First-principles data

MACE-MPA-0+D3(BJ) (machine-learned potential) run on Ga4TeSe2S (space group P3m1), neutral gallium-on-selenium antisite (Ga_Se) (site 1 of 2), 32-atom cell, from the pure elements finished: E_form = 2.5 eV
MACE-MPA-0 (machine-learned potential) run on FePtNi2 (space group Cmmm), neutral iron vacancy (V_Fe), 32-atom cell, from the pure elements finished: E_form = 1.3 eV
GGA-PBEsol run on InGaAlAs3 (space group Pm), neutral arsenic vacancy (V_As) (site 2 of 6), 24-atom cell, from the pure elements finished: E_form = 2.9 eV
PET-OMat-S (machine-learned potential) run on rock-salt PbSe (space group Fm-3m), neutral H interstitial, 32-atom cell, Se-rich finished: E_form = 1.1 eV
PBE+D3 run on Ga5AlP2As4 (space group R3), neutral aluminum-on-gallium antisite (Al_Ga) (next to 4 As), 24-atom cell, from the pure elements (remark: doubtful: it includes the strain energy of another functional's geometry) finished: E_form = -0.3 eV
rVV10 run on half-Heusler TiPtGe (space group F-43m), neutral platinum vacancy (V_Pt), 24-atom cell, from the pure elements finished: E_form = 3.1 eV
SevenNet-0 (machine-learned potential) run on NaH6Al3Se2O14 (space group R-3m), neutral O vacancy (2-fold site), 26-atom cell, from the pure elements finished: E_form = 1.0 eV
RPBE run on Sb4S3Te3, neutral Sb vacancy (next to 1 S and 5 Te) in a sheet, 20-atom cell, from the pure elements (remark: doubtful: it includes the strain energy of another functional's geometry) finished: E_form = 0.7 eV
PET-OMAD-S (machine-learned potential) run on A15 Ta3Ge, neutral germanium-on-tantalum antisite (Ge_Ta), 32-atom cell, Ta-rich finished: E_form = 1.3 eV
PET-OMat-S (machine-learned potential) run on B2AlAsSb2 (space group P3m1), neutral As interstitial, 24-atom cell, from the pure elements finished: E_form = 3.5 eV
PET-OMat-S+D3(BJ) (machine-learned potential) run on HfTi3O8 (space group C222), neutral titanium vacancy (V_Ti) (site 1 of 2), 36-atom cell, from the pure elements finished: E_form = 15.2 eV
SCAN run on CdZnSSe (space group P3m1), neutral cadmium-on-zinc antisite (Cd_Zn) (next to 1 S and 3 Se), 32-atom cell, from the pure elements (remark: doubtful: it includes the strain energy of another functional's geometry) finished: E_form = 0.1 eV
PBE+D3(BJ) run on WTaS4 (space group P-3m1), neutral tantalum vacancy (V_Ta), 48-atom cell, from the pure elements finished: E_form = 5.6 eV
PET-MAD-S 1.6 (machine-learned potential) run on SnGe (space group P3m1), neutral tin vacancy (V_Sn) (site 2 of 4), 32-atom cell, Sn-rich finished: E_form = 2.7 eV
GGA-PBEsol run on Ta2NbC3 (space group P-3m1), neutral carbon vacancy (V_C) (next to 3 Nb and 3 Ta), 24-atom cell, from the pure elements finished: E_form = 0.6 eV
RPBE run on rutile iridium oxide, neutral nitrogen at an interstitial site (N_i), 24-atom cell, O-rich (remark: doubtful: it includes the strain energy of another functional's geometry) finished: E_form = 4.1 eV